| Crystal | Space group | System | Functional | Remark | Result |
|---|---|---|---|---|---|
| La-Y-Pd-Ga compound LaYPd5Ga2 | P4/mmm | neutral palladium self-interstitial, pure-element reservoirs, 36-atom supercell | HSE06 | doubtful: it includes the strain energy of another functional's geometry | defect formation energy 0.41 eV |
| RhPdO2 | R-3m | - | PBEsol+DMFT | - | maximum long-time d-shell magnetic moment in the paramagnetic phase 0.115 μB; largest instantaneous d-shell magnetic moment 1.033 μB; quasiparticle mass enhancement factor m*/m_b 1.284 |
| TiSn2PtSe8 (titanium tin platinum selenide) | P1 | neutral tin-on-selenium antisite (site 3 of 8), pure-element reservoirs, 24-atom supercell | rev-vdW-DF2 | doubtful: it includes the strain energy of another functional's geometry | defect formation energy 0.39 eV |
| Ni6GeTe2 | I4mm | - | r2SCAN | - | DOS within ~0.4 eV of E_F 0.651 states/eV per atom |
| CsRb2Au3Sb2 (cesium rubidium gold antimonide) | C2/m | - | r2SCAN0 | - | calculated bandgap energy 2.26 eV |
| Cu8Ge (copper germanide) | I4/mmm | (100) surface plane, film thickness 11.4 Å | vdW-DF3-opt1 | doubtful | DOS within ~0.2 eV of E_F 0.295 states/eV per atom |
| Zr3HfPb2Ba2O12 | P-4m2 | - | SCAN | doubtful: it includes the strain energy of another functional's geometry | mixing energy relative to BaPbHf2O6 and BaPbZr2O6 in the Fm-3m structure 0.016 meV atom⁻¹ |
| SnCoFeCuGe | Pmma | - | PET-OMat-S (machine-learned potential) | - | isotropic shear modulus μ (Hill approximation) 71.04 GPa; modulus of elasticity (Hill average) 177.2 GPa; maximum zone-centre phonon frequency ω_max of the modelled cell 279.3 cm⁻¹; ν_H 0.247; polycrystalline P-wave velocity 4.979 km s⁻¹; transverse elastic wave velocity in the polycrystal 2.884 km s⁻¹ |
| ZrHf2S4Se2 | P3m1 | substitutional tellurium impurity at the selenium site (next to 3 Hf), sublattice concentration 1/8 | evGW@r2SCAN | - | calculated maximum gap around the Fermi energy 1.154 eV; calculated gap between the highest occupied and lowest unoccupied levels 1.154 eV |
| cubic BaFeO3 | Pm-3m | Se substituting for O, 16.7% Se | r2SCAN | - | DOS within ~0.4 eV of E_F 0.162 states/eV per atom; spin polarization near the Fermi level 49.82 %; total magnetic moment per cell 8 μB; largest single-site spin moment (m_max) 3.171 μB |
| Ba2GeNAs | P2_1/m | (010) surface plane, film thickness 6.3 Å | r2SCAN+SOC | doubtful: it includes the strain energy of another functional's geometry | surface energy per unit area 0.46 J/m^2 |
| AgY4SeS2 | P2/m | neutral selenium-on-silver antisite, pure-element reservoirs, 32-atom supercell | MACE-MPA-0 (machine-learned potential) | - | defect formation energy -3.41 eV |
| Ni-In compound Ni3In | P6_3/mmc | (10-10) surface plane, film thickness 4.6 Å | r2SCAN | doubtful | work function Φ 4.37 eV |
| RbNa2TaSe4 (rubidium sodium tantalum selenide) | I-42m | (100) surface plane, film thickness 3.8 Å | HSE06 | - | calculated direct gap E_g,dir 2.848 eV |
| PbMn2I6 (lead manganese iodide) | C2/m | - | SevenNet-l3i5+D3(BJ) (machine-learned potential) | - | isotropic shear modulus μ (Hill approximation) 7.57 GPa; modulus of elasticity (Hill average) 19.81 GPa; ν_H 0.309 |
| Np-In compound NpIn3 | Pm-3m | substitutional zirconium impurity at the neptunium site, sublattice concentration 1/8 | SOGGA11 | doubtful | energy of substitution -2.61 eV |